DFT results

According to r2SCAN, Ti_Hf defect near the interface between amorphous HfO2 and the amorphous SiO2 beneath it (7-coordinated site (all O) in amorphous HfO2, 0.4 Å away from interface 2) (remark: one site in one model; not converged with the cell's size; the same calculation in HSE06 missed its lab check) has a thermodynamic charge-state transition energy (0/-1) measured from the valence band top of amorphous HfO2 of 2.70 eV.
According to HSE06, vacant O site near the boundary between non-crystalline HfO2 and non-crystalline InGaZnO4 (3-coordinated site (all Ga) in amorphous InGaZnO4, 4.0 Å away from interface 1) (remark: one site in one model; one charge is only metastable; the glass itself may hold the carrier; includes a wider rearrangement of the stack; not converged with the cell's size; a lower structure may be missing; this method missed its lab check) has a thermodynamic charge-state transition energy (+2/0) measured from the valence band top of amorphous HfO2 of 2.55 eV and a thermodynamic transition level (+2/0), energy below the conduction band minimum of amorphous HfO2 of 3.00 eV.
According to HSE06, interstitial O near the a-HfO2/a-In3GaZn2O8 interface (5.8 Å into the amorphous In3GaZn2O8 from interface 2, bonded to 1 O at charge +2, bonded to 1 Ga + 2 In + 1 Zn at charge -2) (remark: one site in one model; a metastable level; the glass itself may hold the carrier; the defect moves or rebonds away from this site; not converged with the cell's size; this method missed its lab check) has a thermodynamic charge-state transition energy (-1/-2) measured from the valence band top of amorphous HfO2 of 1.56 eV and a thermodynamic transition level (-1/-2), energy below the conduction band minimum of amorphous HfO2 of 4.00 eV.
According to HSE06, interstitial H near the a-HfO2/a-Al2O3 interface (on the a-Al2O3 side, 4.6 Å from interface 2, bonds: 1 O at charge +1, 2 Al at charge -1) (remark: one site in one model; a metastable level; this method missed its lab check) has a thermodynamic charge-state transition energy (+1/0) measured from the valence band top of amorphous HfO2 of 5.30 eV, a thermodynamic transition level (+1/0), energy below the conduction band minimum of amorphous HfO2 of 0.25 eV, a thermodynamic charge-state transition energy (+1/0) measured from the valence band top of amorphous Al2O3 of 5.24 eV, a thermodynamic transition level (+1/0), energy below the conduction band minimum of amorphous Al2O3 of 0.20 eV, a thermodynamic charge-state transition energy (0/-1) measured from the valence band top of amorphous HfO2 of 2.21 eV and a thermodynamic transition level (0/-1), energy below the conduction band minimum of amorphous HfO2 of 3.35 eV.
At the HSE06 level, interstitial H near the a-HfO2/a-InGa3Zn2O8 interface (0.9 Å from interface 1 in a-InGa3Zn2O8, bonded to 1 O for q = +1 and to 1 O for q = -1) (remark: one site in one model; one charge is only metastable; includes a wider rearrangement of the stack; the H stays a proton, with its electrons on the stack's own atoms; this method missed its lab check) shows a thermodynamic charge-state transition energy (+1/-1) measured from the valence band top of amorphous HfO2 of 3.42 eV and a thermodynamic transition level (+1/-1), energy below the conduction band minimum of amorphous HfO2 of 2.13 eV.